Calculated properties

compound  space group  system  method  thermoelectric power for 10¹⁹ electrons/cm³ at room temperature in the DOS scattering model [uV/K]  p-type Seebeck coefficient S (10¹⁹ cm⁻³, 300 K, DOS-proportional scattering) [uV/K]
tetragonal CuBS2  I-42d, #122  temperature: 300, bands: hse06, doping: 19  Boltzmann transport with scattering in proportion to the density of states (r2SCAN's bands fitted to HSE06's, with spin-orbit coupling)  -150  207
tetragonal SrAg2GeS4  I-42m, #121  temperature: 300, bands: hse06, doping: 19  Boltzmann transport with scattering in proportion to the density of states (r2SCAN's bands fitted to HSE06's, with spin-orbit coupling)  -94  168
orthorhombic Cu2ZnSiS4  Pmn21, #31  temperature: 300, bands: hse06, doping: 19  Boltzmann transport with scattering in proportion to the density of states (r2SCAN's bands fitted to HSE06's, with spin-orbit coupling)  -102  253